1. Si₂Cl₆* on Ni/Si-terminated NiSi(111) with 1.9 EtCp/nm², surface cell area 1.54 nm²: RPBE//rev-vdW-DF2 (remark: the same calculation in rev-vdW-DF2 missed its lab check on clean surfaces) chemisorption or physisorption energy (negative if bound) 0.36 eV
2. I(ads) on Rh(111) with 1.9 C5H4Et(ads) per nm² already present, surface cell area 1.57 nm²: r²SCAN+rVV10//rev-vdW-DF2 (remark: the same calculation in rev-vdW-DF2 missed its lab check on clean surfaces; the slab's lower magnetic state isn't used) chemisorption or physisorption energy (negative if bound) -3.49 eV
3. SiH₂I₂ adsorbed on Co/Si-terminated CoSi(100) precovered with 3.2 Me-amd per nm², 1.56 nm² cell, Me-amd: N,N'-dimethylacetamidinate: optB88-vdW//rev-vdW-DF2 (remark: the same calculation in rev-vdW-DF2 missed its lab check on clean surfaces; it may split as it lands; the layer has a lower arrangement that the search missed) chemisorption or physisorption energy (negative if bound) -0.77 eV
4. adsorbed I atom on the Al-terminated Al₃Ta(110) surface precovered with 8.6 C atoms/nm², surface cell area 1.4 nm²: RPBE//rev-vdW-DF2 (remark: the same calculation in rev-vdW-DF2 missed its lab check on clean surfaces; the surface itself rearranges; the layer rearranges into a lower form than its reference; the layer has a lower arrangement that the search missed; may include a further rebuilding of the surface) chemisorption or physisorption energy (negative if bound) -3.28 eV
5. (CH3)2NNH2 adsorbed on Mo(110) precovered with 8.0 Cl per nm², 1.12 nm² cell: rev-vdW-DF2 (remark: this method missed its lab check on clean surfaces; the layer rearranges into a higher form than its reference, and a lower one may exist) chemisorption or physisorption energy (negative if bound) -0.46 eV, ΔΔE_ads vs. clean surface (positive = weaker binding) 1.32 eV
6. HI adsorbed on Al/Ir-terminated IrAl(110) precovered with 4.9 I per nm², 1.02 nm² cell: RPBE//rev-vdW-DF2 (remark: the same calculation in rev-vdW-DF2 missed its lab check on clean surfaces) chemisorption or physisorption energy (negative if bound) 0.23 eV, ΔΔE_ads vs. clean surface (positive = weaker binding) 0.33 eV
7. GaMe3 adsorbed on bare WC(0001), ending in W, coverage 1.14 per nm², intact: r²SCAN+rVV10 (remark: this method missed its lab check; at best metastable, as a reacted form is lower in r2SCAN+rVV10) E_slab+ads − E_slab − E_ads,free -2.17 eV
8. SiH3CH3 adsorbed on Si-terminated IrSi(011) (axes b < a < c) precovered with 7.6 Si per nm², 1.57 nm² cell: r²SCAN+rVV10//rev-vdW-DF2 (remark: the same calculation in rev-vdW-DF2 missed its lab check on clean surfaces) chemisorption or physisorption energy (negative if bound) -0.40 eV
9. SiMe3(NHSiMe3) adsorbed on chlorinated rutile TiO2(110), with 2.6 terminal Cl and 2.6 bridging Cl per nm², associative (non-dissociative) adsorption at 0.87 nm⁻²: ωB97M-V//r²SCAN+rVV10 (remark: not checked against measurements; depends on the slab's thickness) E_slab+ads − E_slab − E_ads,free -0.98 eV
10. CH3F adsorbed on Si/Ti-terminated Ti5Si3(0001): optB88-vdW//rev-vdW-DF2 (remark: the same calculation in rev-vdW-DF2 missed its lab check; the program warned about an electronic state) chemisorption or physisorption energy (negative if bound) -0.62 eV, formation energy (gas-phase references: CH₄, HF, H₂) 0.45 eV
11. H₂O on F-precovered Ru(0001) (11.8 F/nm²), surface cell area 1.02 nm²: RPBE//rev-vdW-DF2 (remark: the same calculation in rev-vdW-DF2 missed its lab check on clean surfaces) chemisorption or physisorption energy (negative if bound) -0.82 eV, ΔΔE_ads vs. clean surface (positive = weaker binding) -0.65 eV
12. (1,3-cyclohexadiene)(methylcyclopentadienyl)iridium adsorbed on Ir(111), with a quarter layer of O in fcc hollows (2×2), coverage 0.98 per nm², intact: vdW-DF2 (remark: not checked against measurements; partly dissociated, with a bond stretched by over 18%; a bond of the surface opens) E_slab+ads − E_slab − E_ads,free -1.16 eV
13. dicobalt hexacarbonyl tert-butylacetylene adsorbed on hydroxylated β-Ga2O3(010), with 5.8 terminal OH and 5.8 bridging OH per nm², associative (non-dissociative) adsorption at 0.73 nm⁻²: rev-vdW-DF2//r²SCAN+rVV10 (remark: not checked against measurements) E_slab+ads − E_slab − E_ads,free -0.75 eV
14. Co(iPr-dad)2 adsorbed on Si-terminated CoSi2(111) precovered with 0.7 iPr-dad per nm², 1.49 nm² cell, iPr-dad: 1,4-diisopropyl-1,4-diazabutadiene: RPBE//rev-vdW-DF2 (remark: the same calculation in rev-vdW-DF2 missed its lab check on clean surfaces) chemisorption or physisorption energy (negative if bound) 0.57 eV, ΔΔE_ads vs. clean surface (positive = weaker binding) 0.16 eV
15. atomic Br adsorbed on Si-terminated TaSi2(10-12) precovered with 15.7 Si per nm², 1.53 nm² cell: rev-vdW-DF2 (remark: this method missed its lab check on clean surfaces; the surface itself rearranges; the layer rearranges into a lower form than its reference; the layer has a lower arrangement that the search missed; the layer is metastable) chemisorption or physisorption energy (negative if bound) -3.23 eV
16. pyridine adsorbed on fluorinated monoclinic ZrO2(001), with 7.5 bridging F per nm², associative (non-dissociative) adsorption at 0.93 nm⁻²: ωB97M-V//r²SCAN+rVV10 (remark: not checked against measurements) E_slab+ads − E_slab − E_ads,free -1.59 eV
17. TiI₄ adsorbed on the Al-terminated Al₃Ti(110) surface pre-covered by 17.1 H nm⁻², surface cell area 1.4 nm²: RPBE//rev-vdW-DF2 (remark: the same calculation in rev-vdW-DF2 missed its lab check on clean surfaces; the surface itself rearranges; the layer rearranges into a higher form than its reference, and a lower one may exist; an adsorbed state may be short-lived; it may split as it lands; the search may have missed a lower arrangement of the layer) chemisorption or physisorption energy (negative if bound) 0.36 eV, ΔΔE_ads vs. clean surface (positive = weaker binding) 1.41 eV
18. cyclo[CH(CH₂CH₃)CH₂CH₂CH₂CH₂] adsorbate on the Al-terminated (101̄1) surface of Ni₂Al₃: r²SCAN+rVV10//rev-vdW-DF2 (remark: the same calculation in rev-vdW-DF2 missed its lab check) chemisorption or physisorption energy (negative if bound) -0.57 eV, energy of formation from CH₄(g) and H₂(g) 4.70 eV
19. CH₃CHO adsorbed on Al/Cu-terminated η2-CuAl (001) (b < c < a axis convention): r²SCAN+rVV10//rev-vdW-DF2 (remark: the same calculation in rev-vdW-DF2 missed its lab check) chemisorption or physisorption energy (negative if bound) -1.96 eV, formation energy (gas-phase references: CH₄, H₂O, H₂) 0.91 eV
20. C2H4 adsorbed on Ge(100)-(2×1), with one H on each dimer atom, coverage 0.78 per nm², intact: RPBE-D3//r²SCAN+rVV10 (remark: not checked against measurements; at best metastable, as a reacted form is lower in r2SCAN+rVV10) E_slab+ads − E_slab − E_ads,free -0.18 eV
21. Si(OEt)4 adsorbed on W(110), with half a layer of O in threefold hollows (2×1), coverage 0.88 per nm², intact: rev-vdW-DF2 (remark: not checked against measurements) E_slab+ads − E_slab − E_ads,free -1.26 eV
22. CH3 adsorbed on Al/Co-terminated CoAl(110) precovered with 6.6 Al(CH3) per nm², 0.91 nm² cell: RPBE//rev-vdW-DF2 (remark: the same calculation in rev-vdW-DF2 missed its lab check on clean surfaces; the layer rearranges into a higher form than its reference, and a lower one may exist) chemisorption or physisorption energy (negative if bound) -0.43 eV, ΔΔE_ads vs. clean surface (positive = weaker binding) 1.27 eV
23. Si2Cl6 adsorbed on Si-terminated C54-TiSi2(111) precovered with 8.8 CH3 per nm², 1.36 nm² cell: optB88-vdW//rev-vdW-DF2 (remark: the same calculation in rev-vdW-DF2 missed its lab check on clean surfaces; the surface itself rearranges; may include a further rebuilding of the surface) chemisorption or physisorption energy (negative if bound) -0.61 eV, ΔΔE_ads vs. clean surface (positive = weaker binding) 0.03 eV
24. Al(N(CH3)2)3 adsorbed on Al-terminated θ-CuAl2(001) precovered with 1.1 iPr-amd per nm², 1.83 nm² cell, iPr-amd: N,N'-diisopropylacetamidinate: r²SCAN+rVV10//rev-vdW-DF2 (remark: the same calculation in rev-vdW-DF2 missed its lab check on clean surfaces; the surface itself rearranges) chemisorption or physisorption energy (negative if bound) -2.88 eV, ΔΔE_ads vs. clean surface (positive = weaker binding) 0.04 eV
25. octafluorocyclobutane adsorbed on GaN(0001), with NH2 on three in four of the top Ga atoms and NH3 on the rest, associative (non-dissociative) adsorption at 0.95 nm⁻²: ωB97M-V//r²SCAN+rVV10 (remark: not checked against measurements; the slab has an unscreened polarization field) E_slab+ads − E_slab − E_ads,free -0.39 eV
26. MoO₂Cl₂ adsorbed on a bare GaSb(110) slab, associative (non-dissociative) adsorption at 0.63 nm⁻²: HSE06-D3//r²SCAN+rVV10 (remark: the same calculation in r2SCAN+rVV10 missed its lab check) E_slab+ads − E_slab − E_ads,free -1.58 eV
27. PF3 adsorbed on Al-terminated NiAl(100): r²SCAN+rVV10//rev-vdW-DF2 (remark: the same calculation in rev-vdW-DF2 missed its lab check) chemisorption or physisorption energy (negative if bound) -2.56 eV, formation energy (gas-phase references: HF, PH₃, H₂) -3.95 eV
28. pyridine adsorbed on clean InAs(110), associative (non-dissociative) adsorption at 0.64 nm⁻²: rev-vdW-DF2//r²SCAN+rVV10 (remark: the same calculation in r2SCAN+rVV10 missed its lab check) E_slab+ads − E_slab − E_ads,free -1.05 eV
29. Ru/Si-terminated CsCl-type RuSi(110) precovered with 12.3 O per nm², with SiCl₄ adsorbed, surface cell area 0.97 nm²: optB88-vdW//rev-vdW-DF2 (remark: the same calculation in rev-vdW-DF2 missed its lab check on clean surfaces; the surface itself rearranges; the layer rearranges into a lower form than its reference; an adsorbed state may be short-lived; the layer has a lower arrangement that the search missed; the search may have missed a lower arrangement of the layer; may include a further rebuilding of the surface) chemisorption or physisorption energy (negative if bound) -0.61 eV, ΔΔE_ads vs. clean surface (positive = weaker binding) -0.11 eV
30. SiH₂I₂ bound to hydroxylated bixbyite-phase In₂O₃(111), areal density of bridging OH 3.4/nm², associative (non-dissociative) adsorption at 0.56 nm⁻²: HSE06-D3//r²SCAN+rVV10 (remark: not checked against measurements; at best metastable, as a reacted form is lower in r2SCAN+rVV10) E_slab+ads − E_slab − E_ads,free -1.70 eV
31. RuO4 adsorbed on fluorinated bixbyite Y2O3(111), with 3.1 bridging F per nm², coverage 0.52 per nm², intact: rev-vdW-DF2//r²SCAN+rVV10 (remark: not checked against measurements) E_slab+ads − E_slab − E_ads,free -1.05 eV
32. Si(100)-(2×1) with one OH and one H on each dimer (OH all on the same side of the row) and adsorbed Mo(C₆H₆)₂, associative (non-dissociative) adsorption at 0.85 nm⁻²: ωB97M-V//r²SCAN+rVV10 (remark: not checked against measurements; the surface is metastable, as it has a lower form) E_slab+ads − E_slab − E_ads,free -0.98 eV